Calculated properties

* monoclinic AlNbO₄ in C2/m, (001) biaxial strain, ε = -1%: PBEsol average volume per atom 11.6 Å3/atom
* Na₃MnH₆ in R3̄: HSEsol average volume per atom 10.5 Å3/atom
* AgZn₂I₅ in P1, at 1.5 gigapascals: PET-OMat-S (machine-learned potential) (remark: doubtful: it relaxed to a cell whose proportions differ from the given one's by over 8%) average volume per atom 35.5 Å3/atom
* Cs₂Ag₂SeTe in P6̄m2, lattice parameters set to Rb₂Ag₂SeTe values: r2SCAN lowest zone-center optical phonon frequency (negative if imaginary) 48.47 cm^-1
* CdSrICl3 in R3m: PBEsol average volume per atom 31.3 Å3/atom
* Al₂CS in I4̄2d: r2SCAN average volume per atom 15.2 Å3/atom
* PdF₄ in I4₁md: BLYP (remark: doubtful: it includes the strain energy of another functional's geometry) ΔH_f -1.15 eV atom⁻¹
* Ba6S5Te in C2/m: LDA (remark: doubtful) average electron effective mass 0.41 m0
* RhPb2 in Fm-3m: PBEsol (remark: without LO-TO splitting) highest-frequency Γ mode without LO–TO splitting 129 cm^-1
* MgCr₂SnO₆ in R3: HSE06 orientationally averaged effective hole mass (harmonic average) 2.627 m0, highest spin moment of any atom 2.632 μ_B
* Ir₃Au in Cmmm, lattice parameters set to Pt₃Au values: optB88-vdW (remark: doubtful) average electron speed at the Fermi level 3.029 10⁵ m/s
* V₄InZnC₂ in P6̄m2: MACE-MPA-0 (machine-learned potential) incompressibility 172 GPa
* Zn₃CdAs₄P₄ in P1: PET-MAD-S 1.6 (machine-learned potential) polycrystalline shear wave velocity 2.445 km/s, elastic-constant Debye temperature T_D 292.7 K
* SrCuAsF in P4/nmm: HSEsol DOS within ~0.2 eV of E_F 0.285 states/eV per atom, Hill-averaged shear modulus G_H 37.29 GPa, Young's modulus E in the Hill approximation 94.83 GPa, elastic stiffness constant C11 141.1 GPa, elastic stiffness constant C12 37.84 GPa, elastic stiffness constant C13 49.35 GPa
* V₄NiZn in P4/mmm: PBEsol lowest zone-center optical phonon frequency (negative if imaginary) 82.35 cm^-1
* Nb₂AsP in Imm2: BEEF-vdW ΔH_f -0.80 eV atom⁻¹